Simulation summary

formula; space group; method; result
intermetallic YZnIn6; P4/mmm; DFT (r2SCAN); "σ_abs/V for a small spherical nanoparticle in water at λ = 400–700 nm 8.1 μm²/μm³; σ_abs/V for a small spherical nanoparticle in water at λ = 700–1350 nm 2.1 μm²/μm³"
Ta8B11; Imm2; DFT (r2SCAN); "average volume of tantalum atoms by Bader partitioning 12.3 Å3; average volume of boron atoms by Bader partitioning 8.9 Å3"
NpO8I2; P21/c; r2SCAN+rVV10; "ΔE to next VB (same spin) 0.00 eV; energy offset to the valence-band maximum of the other spin channel 0.87 eV"
InI2 (indium(I) tetraiodoindate(III)); Pnna; r2SCAN+rVV10; E_form -0.58 eV atom⁻¹